1. baddeleyite (zirconium oxide), point defect W$_{Zr}$: DD-RSH-CAM closest tungsten–oxygen distance, charge state -1 2.04 Å, off-center displacement of W (charge state -1) 0.10 Å, closest tungsten–oxygen distance, charge state -2 2.11 Å, off-center displacement of W (charge state -2) 0.18 Å
2. [VO(H$_{3}$SiO$_{4}$)(OH)(H$_{2}$O)$_{3}$]+ (solvent: water), distorted octahedral, singlet, ligand bound by 1 O, protonated at O ×3; ligand, in any protonation state: silicate: B3LYP-D4/C-PCM with no outer waters r(O–H) for the most positive H 0.973 Å, zero-point vibrational energy (ZPVE) 369.8 kJ/mol, co-ordination number of the vanadium centre 6
3. reaction TiBr* + H* → Ti* + HBr* on Al-terminated γ-TiAl(110): harmonic transition-state theory on optB88-vdW//rev-vdW-DF2 (remark: the same calculation in rev-vdW-DF2 missed its lab check on barriers; only an estimate, as no saddle converged) log₁₀(k$_{1}$/s⁻¹), forward step, per site with θ = 1 for each adsorbed reactant, T = 200 °C -14.6, log₁₀(k$_{1}$/s⁻¹), forward step, per site with θ = 1 for each adsorbed reactant, T = 300 °C -9.8, log₁₀(k$_{1}$/s⁻¹), forward step, per site with θ = 1 for each adsorbed reactant, T = 400 °C -6.4, log10 of the reverse rate constant in s⁻¹ at 300 °C, per site at unit coverages 12.1
4. amorphous InGaZnO4 (cooled at 270 K/ps), Zn atom (neighbours O at 2.01, 2.01, 2.06 and 2.06 Å; H at 2.02 Å; nearest metal Ga at 2.83 Å; 1.8 Å from the defect) at an O vacancy holding one H (charge 0; as H on metal; the missing O was bonded to 2 In, 1 Ga and 1 Zn; nearest metals Ga at 1.8 Å, Zn at 1.8 Å, In at 2.3 Å, In at 3.5 Å and In at 3.6 Å): HSE06 on r2SCAN geometries (remark: not checked against measurements; a learned potential made the glass; the isotropic part lacks core polarization; this form is never the stable one in HSE06) isotropic part of the ⁶⁷Zn hyperfine interaction 5.3 MHz, smallest-magnitude principal component of the zinc-67 hyperfine interaction 4.3 MHz, intermediate-magnitude principal component of the zinc-67 hyperfine interaction 4.9 MHz, ⁶⁷Zn hyperfine principal value (largest in magnitude) 6.7 MHz
5. bare TiN(100), reaction Ru(tmm)(CO)3 → Ru(tmm)(CO)2* + CO* (Ru(tmm)(CO)3 = tricarbonyl(trimethylenemethane)ruthenium) at a full inhibitor layer of benzotriazole (bound by benzotriazole → C6H4N3* + ½ H2; 5.0 per nm²), less one molecule per cell,, 1.78 nm² cell, gas at 10 Pa: transition-state theory on rev-vdW-DF2//r2SCAN+rVV10 (remark: not checked against measurements; a higher saddle may lie on the way; from a constrained structure, not a true saddle; the product can fall back, so it assumes a further step that takes 1 s; with estimated vibrations) log10 of the net rate per site in s⁻¹ at 150 °C, for this reaction in the absence of competing ones -38.4, log10 of the net rate per site in s⁻¹ at 250 °C, for this reaction in the absence of competing ones -31.8, log10 of the net rate per site in s⁻¹ at 350 °C, for this reaction in the absence of competing ones -28.6
6. α-In$_{2}$Se$_{3}$ bilayer with inward-facing fourfold-coordinated sides along the AcBbA BcCaB → AcBbA CaAbC sliding path, ε$_{biaxial}$ = -4%, registry given bottom first, anions in caps: rev-vdW-DF2 (remark: the same calculation in r2SCAN+rVV10 missed its lab check; a layer's own planes slip at some shifts, so it may keep its form only by symmetry; sensitive to the choice of valence shells) shear domain wall width (Frenkel-Kontorova model) 3.88 nm
7. Ir self-diffusion along the coherent interface of Ir(111) with Ru(0001), coincidence lattice with 1:1 surface cells, θ = 0°, ε(Ru) = 0.5%, 0.5%: DFT (PBEsol) (remark: the same calculation in r2SCAN missed its lab check; an idealized interface) iridium vacancy formation energy 1.93 eV
8. monoclinic gallia, point defect C$_{O}$, on O bonded to 3 Ga at 1.87 Å on average, magnetization 0 μB per cell at charge 0 and 1 μB per cell at charge -1: r2SCAN meta-GGA (remark: the host also self-traps holes; such energies were too low in their lab check) vertical emission energy for radiative capture of a hole by the defect in charge state -1 1.18 eV
9. H diffusion along the Σ7(321)[$\bar{1}$11] STGB in fcc Rh: DFT (PBEsol) (remark: the same calculation in r2SCAN missed its lab check) ΔE$_{seg}$ (reference: most stable solute site in bulk Rh, negative = segregation favored) -0.26 eV
10. cubic Y2O3 (space group Ia-3), interstitial W: r2SCAN meta-GGA closest tungsten–oxygen distance, charge state 0 2.28 Å
11. gas-phase dissociative ionization e⁻ + GeHMeCl → GeHCl⁺ + CH3 + 2 e⁻: ωB97M-V//ωB97X-D3(BJ) (remark: not checked against measurements) thermochemical reaction threshold ΔE(0 K) 11.08 eV
12. bixbyite indium sesquioxide, In-vacancy-assisted migration of In-site Si, path: the lowest for long-range travel, charge -2: r2SCAN meta-GGA (remark: a rival form or path lies close; not checked against measurements) migration volume (positive if pressure raises the barrier) -10.6 Å^3, rate of change of the diffusion barrier with equibiaxial tensile strain in the (001) plane, lowest value over orientations -9 meV/%, maximum ∂E$_{m}$/∂ε$_{biax}$ over orientations, (001) plane, tensile strain positive 240 meV/%, (∂E$_{m}$/∂ε)_min over orientations, uniaxial stress along [110], tension positive -7 meV/%, largest (most positive) strain coefficient of the migration energy among orientations, under uniaxial tension along [110] 98 meV/%
13. free pair of neutral cadmium and xenon atoms, lowest state found, classical two-body scattering using the repulsive portion of V(R), COM collision energy: scalar-relativistic r2SCAN (remark: not checked against measurements) momentum-transfer cross section at 100 eV 5.69 Å², momentum-transfer cross section at 300 eV 3.65 Å², momentum-transfer cross section at 1000 eV 2.08 Å², momentum-transfer cross section at 3000 eV 1.12 Å²
14. zinc-blende gallium(III) phosphide (space group F$\bar{4}$3m), point defect V$_{P}$, charge -2, spin 1/2, about C2 symmetry, nucleus: P with 4 Ga at 2.36 to 2.58 Å, 4.01 Å from the atom with the most spin, mean of 2 alike: HSE06 hybrid DFT (remark: this charge is never the stable one) spin-up minus spin-down electron count in the atom's Voronoi cell 0.017 electrons, atomic s spin population ρ$_{s}$ (PAW sphere) 0.004 electrons, net p-electron spin within the atom's projector augmented-wave sphere 0.005 electrons, atomic d spin population ρ$_{d}$ (PAW sphere) 0.001 electrons
15. P21/c Hf$_{0.5}$Zr$_{0.5}$O$_{2}$ with 18.8% of the cations replaced by Si, cell and ions relaxed to zero stress, single Hf$_{13}$Zr$_{13}$Si$_{6}$O$_{64}$ SQS cell: HSE06 hybrid DFT (remark: not checked against measurements) mean optical dielectric constant 4.17
16. Al3Nb (space group I4/mmm), Nb on Al's site paired with interstitial Al, lowest such form found, D022 structure: RPBE + dilute-defect thermodynamics with r2SCAN vibrations (remark: not checked against measurements) log10 of the equilibrium defect site fraction (per lattice site) at 400 °C, on-stoichiometry -39.7, log10 of the equilibrium defect concentration per lattice site at 400 °C with 0.2 at.% excess Al -48.6, log10 of the equilibrium defect concentration per lattice site at 400 °C with 0.2 at.% excess Nb -32.9
17. a-SiO$_{2}$ with 4.1 surface OH sites per nm², etch step (*O)SiF3 + H2(g) → *OH + SiHF3(g) (H2 breaking the last Si-O back bond; once the site has reacted with 2 HF), Si site with initial Si-F bond lengths of 1.56, 1.57 and 1.57 Å and Si-O of 1.60 Å, cleavage of the 1.60 Å bond, 1.45 nm² surface cell: rev-vdW-DF2//r2SCAN+rVV10 (remark: r2SCAN+rVV10 missed its lab check on barriers; one patch of a glass that a learned potential made; one site of one small amorphous model; the surface is metastable, as it has a lower form) reaction barrier measured from the adsorbed initial state 2.31 eV, barrier height relative to the separated reactants 2.22 eV, reverse barrier from the adsorbed products 1.43 eV
18. adsorbed NH$_{3}$ + adsorbed I → adsorbed NH$_{2}$ + adsorbed HI on Al-terminated Al$_{3}$Ti(110): optB88-vdW//rev-vdW-DF2 (remark: the same calculation in rev-vdW-DF2 missed its lab check; a lower minimum lies just before the saddle) energy barrier measured from the isolated adsorbed reactants 1.45 eV
19. the gas-phase dissociative electron attachment e⁻ + IrOF3 → IrF3⁻ + O: CCSD(T)//ωB97X-D3(BJ) (remark: not checked against measurements; a large triples correction; a ground state's spin is unsure) thermochemical reaction threshold ΔE(0 K) 1.11 eV
20. first transition state in the aqueous cleavage of the Si-Si bond of SiH2(SiH3)-SiH3 (a cluster model of silicon) by water (helped by ethylenediamine), 3 further explicit waters, etchant at 1 mol/L, associative path; at this point: Si-O forms and H transfer: ωB97M-V/SMD//B3LYP-D4 Wiberg index of the scissile Si–Si bond to the leaving group 1, intrinsic atomic orbital (IAO) charge on the Si center 0.27 e, IAO-derived partial atomic charge on the Si being displaced 0.38 e, Wiberg index of the developing Si···O bond 0.14
21. adsorbate-free Mo(110), Zn atom (bonded to 2 C, and to 4 Mo of the surface) of intact adsorbed ZnEt2, 0.89 nm⁻² coverage: RPBE ΔSCF on r2SCAN+rVV10 geometries (remark: not checked against measurements; at best metastable, as a reacted form is lower) core-level Zn 2p3/2 binding-energy shift (relative to Zn bonded to 2 C in gaseous ZnEt2, after adding the adsorbate-free surface's work function) -2.64 eV
22. Σ77 (645)[11-2] symmetric tilt grain boundary in fcc Cu: RPBE (remark: the same calculation in r2SCAN missed its lab check) grain boundary energy 0.652 J m⁻²
23. bare (110) face of RuAl, Cl atom (bonded to Al and 2 Ru of the surface) of reacted SiHCl3 (split into Cl2Si (on Ru), H (on Ru) and Cl (on Al and Ru)), 1.00 nm⁻² coverage: r2SCAN ΔSCF on r2SCAN+rVV10 geometries (remark: not checked against measurements; other products may be lower) Cl 2p3/2 BE shift (after adding the work function of the surface without adsorbates, reference: Cl attached to Si in SiHCl$_{3}$ vapor) -3.02 eV, initial-state component of the Cl 2p3/2 binding energy shift with respect to Cl bound to Si in gaseous SiHCl$_{3}$, vacuum-referenced by adding the adsorbate-free surface's work function 0.38 eV, Cl 2p3/2 BE shift due to final-state effects, referenced to Cl bound to Si in SiHCl$_{3}$ vapor (WF of the adsorbate-free surface added to the BE) -3.40 eV
24. free-standing Hf$_{0.5}$Zr$_{0.5}$O$_{2}$ slab (parent phase: tetragonal P42/nmc, orientation: (101), cation layers: 5), indices in the a, b, c = 3.6, 3.6, 5.2 Å setting, Hf/Zr alternating plane by plane, after adsorption of 3 H$_{2}$O per side per 45 Å² cell: r2SCAN+rVV10 (remark: not checked against measurements; it may have no barrier to the lower form; only metastable) formation energy relative to monoclinic P21/c bulk and gas-phase H$_{2}$O at 0 K 109.3 meV per cation, ΔE above the lowest-energy configuration found for the same film 29 meV per cation